Simulation summary

PBEsol on r2SCAN+rVV10 geometries gives rutile TiO2 codoped with 1 Be_Ti and 1 W_Ti per 16 f.u. (lowest in energy of the arrangements tried, relaxed to σ_ij = 0, P1 space group, indexed on the ideal rutile cell with a ≤ b) (remark: not checked against measurements; the rutile cell is partly reconstructed; the rutile cell can't hold a distortion that may lower it) a mean Born effective charge of Be along a of 2.26 e, a mean Born effective charge of Be along b of 1.88 e, a mean Born effective charge of Be along c of 2.71 e, a mean Born effective charge of O along a of -2.91 e, a mean Born effective charge of O along b of -2.97 e and a mean Born effective charge of O along c of -3.42 e.
HSE06 on r2SCAN geometries predicts that Cu_In substitutional defect at a 90° Shockley partial with In core in InP in F-43m (Burgers vector 1/6⟨112⟩, line along ⟨110⟩, glide plane (111), core structure: glide set, with the double-period reconstruction, one defect per 16.7 Å of line) (remark: not checked against measurements) has a most stable charge state (at the core, Fermi level 64% of the way up the gap) of 0.00 e, a most stable charge state (in the bulk, Fermi level 64% of the way up the gap) of -2 e, a transition level above the bulk valence band (+2/0, at the core) of 0.85 eV, a transition level above the bulk valence band (0/-1, in the bulk) of 0.21 eV and a transition level above the bulk valence band (-1/-2, in the bulk) of 0.65 eV.
PBE0-D3(BJ) on r2SCAN+rVV10 geometries gives one NH3 molecule in non-crystalline SiOₓ of composition x = 1.75 (Si40O70 cell) (most stable site in a single supercell, center 2.44 Å from the nearest unperturbed host atom, shortest guest–host distance d(N–Si) = 2.13 Å) (remark: not checked against measurements; the glass is a bond-switching model) a solution energy (from the free gas, negative if bound) of -0.74 eV.
rev-vdW-DF2 gives the reaction Ru(chd)(CO)3* → Ru(chd)(CO)2* + CO* on Ru/Si-terminated CsCl-type RuSi(110) (chd: 1,3-cyclohexadiene) (remark: this method missed its lab check) an activation barrier from the adsorbed reactant of 0.29 eV and an energy of the transition state relative to the gas-phase reactant of -1.55 eV.
RPBE//r2SCAN+rVV10 gives the etch step *Ir + *OH + HBr(g) → *Ir-Br + H2O(g) (HBr turning OH into H2O; once the site has reacted with 1 HBr) on clean IrO2(110) slab (lateral cell area of 1.20 nm²) (remark: not checked against measurements; a better way to the gas may need less) a desorption energy of the gaseous product of 1.49 eV.
DD-RSH-CAM gives Ag on Sb's site in stibnite Sb2S3 in Pnma (on the 4c site with 6 S neighbours at a mean 2.84 Å) a distance from the Ag atom to its nearest neighbour, S (charge +2) of 2.42 Å, a displacement of the Ag atom from the lattice site (charge +2) of 0.93 Å, a distance from the Ag atom to its nearest neighbour, S (charge +1) of 2.51 Å, a displacement of the Ag atom from the lattice site (charge +1) of 0.72 Å, a distance from the Ag atom to its nearest neighbour, S (charge 0) of 2.64 Å and a displacement of the Ag atom from the lattice site (charge 0) of 0.93 Å.
harmonic transition-state theory on RPBE//rev-vdW-DF2 predicts that the surface reaction SiH3N(CH3)2_ad → SiH2N(CH3)2_ad + H_ad on Si-terminated WSi2(112) (tetragonal phase) in the presence of 6.4 coadsorbed Br per nm² (simulation cell of 1.24 nm² in the surface plane) (remark: the layer has a lower arrangement that the search missed; the surface itself rearranges; the layer rearranges into a higher form than its reference, and a lower one may exist; DFT didn't follow the whole path; may be too fast, as any rise to the separated fragments isn't counted) has a log10 of the reaction probability per collision from the gas (300 °C, if the layer doesn't block it) of -31.0.
HSE predicts that a pair made of a F atom occupying an O lattice site and H at an interstitial site in ordered Hf0.5Zr0.5O2 in Pc (at an O site coordinated by 1 Hf and 2 Zr (mean distance 2.11 Å), magnetic moment 1 μB in charge state -1 and 0 μB in charge state -2) (remark: one charge is never the lowest (negative U); such values missed their lab check) has a relaxation energy (charge -1, from the geometry of charge -2) of 1.28 eV.
RPBE//r2SCAN+rVV10 gives the reaction N-H* + N-SiHCl2* → (N)2SiHCl* + HCl (later ligand exchange; following N-H* + SiHCl3 → N-SiHCl2* + HCl; the grafted Si is bonded to one NH of the surface) on β-Si3N4 (0001) surface with NH2 and NH densities of 6.0 and 6.0 nm⁻², respectively (1.50 nm² slab cell) (remark: r2SCAN+rVV10 missed its lab check on barriers; a higher saddle may lie on the way; the saddle covers only a later part of the step; the saddle covers only part of the step) a reverse barrier (from the adsorbed products) of 0.38 eV.
HSE predicts that Al on Si's site with added H near the interface of nitrided SiO2 on 4H-SiC(11-20) (interface 1, depth 2.1 Å on the 4H-SiC side) (remark: one site in one model; one charge is only metastable; its depth differs with its charge; this method missed its lab check) has a transition level above valence band of 4H-SiC (0/-2) of 3.56 eV.
HSE06-D3(BJ)//r2SCAN+rVV10 predicts that the etch step (*Si)2(*SiF)SiF + Cl2(g) → (*Si)2SiClF + *SiClF (Cl2 breaking the Si-Si dimer bond) on Si(100)-(2×1), with one F on each dimer atom (1.18 nm² cell) (remark: r2SCAN+rVV10 missed its lab check on barriers; a lower path may exist; for an etchant aimed at that atom, though a free one may go elsewhere; the molecule's second half may instead land elsewhere or escape) has a reverse barrier of 3.94 eV.
PBEsol ΔSCF on r2SCAN+rVV10 geometries predicts that a Cl atom (bonded to Ta; Cl-Ta 2.31 Å; one of 3 alike) of intact adsorbed TaCl5 on Si0.5Ge0.5(100)-p(2×2) (clean, asymmetric-dimer model) (at a coverage of 0.82/nm²) (remark: not checked against measurements; one random arrangement of the alloy; partly dissociated, with a bond stretched by over 18%; less sure, as electrons probably drifted into a level that the hole pulls down) has a core-level Cl 2p3/2 binding-energy shift (relative to Cl bonded to Ta in gaseous TaCl5, a mean over 5 such atoms) of -1.95 eV.